Computed values

- amorphous SiO$_{2}$ with 4.1×10¹⁴ OH/cm², reaction BuSH → SBu* + H* (by S-H scission, opening one of the surface's Si-O bonds; BuSH = butanethiol), cell footprint 1.45 nm², gas pressure set to 10 Pa: transition-state theory on ωB97M-V//r²SCAN+rVV10 (remark: r2SCAN+rVV10 missed its lab check on sticking probabilities; a lower path may exist; one patch of a glass that a learned potential made; the product can fall back, so it assumes a further step that takes 1 s; the slab has a lower form; with estimated vibrations) lg(r$_{net}$ / s⁻¹) per site, competing pathways excluded, T = 150 °C -11.9, lg(r$_{net}$ / s⁻¹) per site, competing pathways excluded, T = 250 °C -12.3, lg(r$_{net}$ / s⁻¹) per site, competing pathways excluded, T = 350 °C -12.7, lg(r$_{net}$ / s⁻¹) per site, competing pathways excluded, T = 450 °C -12.9
- amorphous Si$_{3}$N$_{4}$, surface groups: 4.3 NH$_{2}$/nm² + 4.3 NH/nm², reaction C6H4N3* + H2 → benzotriazole + H* at a full inhibitor layer of benzotriazole (bound by benzotriazole + NH2* → C6H4N3* + NH3; 3.4 per nm²), cell footprint 1.16 nm², gas pressure set to 10 Pa: transition-state theory on r²SCAN+rVV10 (remark: this method missed its lab check on layers' densities and losses; its edge-sharing tetrahedra may be unusually reactive; one patch of a glass that a learned potential made; the loss may only thin the layer; the slab has a lower form) lg(r$_{net}$ / s⁻¹) per site, competing pathways excluded, T = 150 °C -25.1, lg(r$_{net}$ / s⁻¹) per site, competing pathways excluded, T = 250 °C -19.9, lg(r$_{net}$ / s⁻¹) per site, competing pathways excluded, T = 350 °C -16.3, lg(r$_{net}$ / s⁻¹) per site, competing pathways excluded, T = 450 °C -13.8
- Ru(0001) (clean surface), reaction Ru(tmm)(CO)3 → Ru(tmm)(CO)2* + CO* (Ru(tmm)(CO)3 = tricarbonyl(trimethylenemethane)ruthenium) at a full inhibitor layer of benzotriazole (bound by benzotriazole → C6H5N3*; 1.9 per nm²), less one molecule per cell,, cell footprint 1.57 nm², gas pressure set to 10 Pa: transition-state theory on optB88-vdW//r²SCAN+rVV10 (remark: not checked against measurements; the product can fall back, so it assumes a further step that takes 1 s; with estimated vibrations) lg(r$_{net}$ / s⁻¹) per site, competing pathways excluded, T = 150 °C 3.2, lg(r$_{net}$ / s⁻¹) per site, competing pathways excluded, T = 250 °C 2.6, lg(r$_{net}$ / s⁻¹) per site, competing pathways excluded, T = 350 °C 2.2